r²SCAN gives a Zn_Ga center (site 1 of 3) in ordered Ga₁.₅Al₀.₅O₃ (space group R3, No. 146) (1 in every 12 substituted) a total spin magnetic moment of the cell of 1 μ_B and a maximum local spin moment of 0.122 μ_B. r2SCAN+D3(BJ) gives a Va_Zn× center (site 2 of 2) in MgZn₂S₃ (space group P3m1, No. 156) (calculated in a cell of 24 atoms) (remark: doubtful) a total spin magnetic moment of the cell of 1.929 μ_B.